Simulation summary

Calculations on a (111) slab of c-silicon (12.5 Å film, hydrogen-capped) with DFT (PBEsol) yield an E_vac − E_VBM of 4.73 eV.
Calculations on Ag4Pb2SiGeS8 [C2] with DFT (r2SCAN) (remark: doubtful: it includes the strain energy of another functional's geometry) yield an enthalpy of mixing ΔH_mix from the Aem2 end members Ag2PbGeS4 and Ag2PbSiS4 of -0.284 meV per atom.
With SevenNet-l3i5 (machine-learned potential), we obtain for Si2Te3S [C2] a ΔHf of -0.18 eV/atom.
With MACE-MPA-0 (machine-learned potential), we obtain for the (11-20) surface of Mg3ZnO4 [P3m1] (6.6 Å film) an E_surf of 1.24 J/m^2.